Simulation summary

We ran r2SCAN+rVV10 on a surface P atom (bonded to 3 Ga; level with the surface's top heavy atom; one of 6 alike) of bare GaP (110) substrate and found that its P-Ga bond length (min) is 2.31 Å and its maximum P–Ga bond length is 2.37 Å.